According to r2SCAN+rVV10, SiO2(100) [I-42d]/KTbS2(10-14) has a work of separation of 0.55 J/m2 and a dipole potential step across the interface of 2.00 eV. At the r2SCAN+rVV10 with HSE06 band edges level, BiInO3(010) with a Cu2HgSiTe4(110) overlayer (remark: this method missed its lab check) shows a CBO (Cu2HgSiTe4 − BiInO3) of -1.59 eV.